DFT results

Sr$_{23}$HgZr$_4$O$_{32}$ (110) surface in Cmmm, #65
functional: r2SCAN
surface energy: 0.6 J/m2

Ag$_3$Au$_6$Zn (311) surface in P2$_1$/m, #11
functional: r2SCAN
surface energy: 0.9 J/m2